{"compound": "FePtSi2", "space_group": "#31", "system": "double counting: fixed, bands: pbesol, kelvin: 600", "method": "PBEsol+DMFT at 600 K with a fixed double counting, paramagnetic", "DMFT bandgap E_g in the PM phase [eV]": 0.0, "DMFT mass enhancement": 1.50, "DMFT electronic specific heat coefficient per formula unit [mJ/(mol K²)]": 4.0, "maximum persistent local magnetic moment along one axis in the paramagnetic state (DMFT) [Bohr magnetons]": 0.30, "largest equal-time local moment ⟨m_z²⟩^(1/2) from dynamical mean-field theory (DMFT) [Bohr magnetons]": 1.66}